Simulation summary

Formula  Case  Theory  Remark  σxx of the identically strained bulk (x ∥ 7.36 Å in-plane lattice vector, tensile > 0) [GPa]  Bulk in-plane stress normal to the 7.36 Å cell axis at the film's strain (negative if compressive) [GPa]  Magnitude of the in-plane shearing stress parallel to the cell's 7.36 Å side in a bulk crystal under identical strain [GPa]
a free-standing (111) film of 5 cation layers cut from polar orthorhombic (Pca21) Hf0.5Zr0.5O2  polar axis c, Hf and Zr in alternate planes, at +3% biaxial strain, with 1 × (OH⁻ added on the positive face and H⁺ added on the negative face) per 48 Å² cell  r2SCAN+rVV10  not checked against measurements  8.70  8.51  1.16